{"compound": "4H-carborundum", "space_group": "P63mc, hexagonal", "system": "O–F complex (O_C–F_i), 4H, C(k) site, q = 0, S = 1/2, approx. Cs symmetry", "method": "PBEsol on HSE06 geometries", "net spin on all the C atoms [electrons]": 0.27, "net spin on all the F atoms [electrons]": 0.02, "net spin on all the O atoms [electrons]": 0.01, "net spin on all the Si atoms [electrons]": 0.70}
{"compound": "alpha-quartz SiO2", "space_group": "P3221", "system": "C on O's site next to Mg on Si's site, charge 0, spin 1, about C1 symmetry", "method": "hybrid DFT (HSE06)", "remark": "the ground state is unsure", "net spin on all the C atoms [electrons]": 1.57, "net spin on all the Mg atoms [electrons]": 0.01, "net spin on all the O atoms [electrons]": 0.31, "net spin on all the Si atoms [electrons]": 0.11}